DFT results

Task: estimate the DD-PBE0 on HSE06 geometries result for a sulfur–carbon defect pair (S_{O}–C_{Si}) in quartz (silicon(IV) oxide) [P3221] (charge -1, spin 1/2, about C1 symmetry, nucleus: S with 1 Si at 1.97 Å, part of the defect, 3.05 Å from the atom with the most spin) (remark: a lower, rearranged state exists; the isotropic part lacks core polarization).
Answer: isotropic hyperfine parameter a for ³³S 6.12 MHz and b(³³S) [A∥ = a + 2b] 0.44 MHz

Task: estimate the LDA result for layered hexagonal (held flat) GaN with Sr on 16.7% of the cation sites and Ge on 16.7% of the cation sites (stress-free, one quasi-random Ga32Sr8Ge8N48 cell) (remark: not checked against measurements).
Answer: lattice parameter a 3.439 angstrom and c-axis lattice constant 4.751 angstrom

Task: estimate the PW6B95-D3(BJ)//ωB97X-D3(BJ) result for the bimolecular gas-phase abstraction step CH3 + SiH(CH3)3 → CH4 + SiH(CH2)(CH3)2 (remark: the same calculation in ωB97M-V missed its lab check on activation energies).
Answer: enthalpy barrier at 298 K with respect to the free reactants on the doublet potential energy surface 41.0 kJ mol⁻¹

Task: estimate the DD-PBE0 on HSE06 geometries result for a phosphorus–fluorine defect pair (P_{Si}–F_{O}) in sinoite (disilicon dinitride oxide) (charge +1, spin 1/2, about C1 symmetry, nucleus: F with 1 Si at 1.60 Å, part of the defect, 2.86 Å from the atom with the most spin).
Answer: ¹⁹F isotropic hyperfine interaction A_iso 2.20 MHz, ¹⁹F dipolar hyperfine coupling T (A∥ = A_iso + 2T) 1.12 MHz and spin-up minus spin-down electron count in the atom's Voronoi cell 0.001 electrons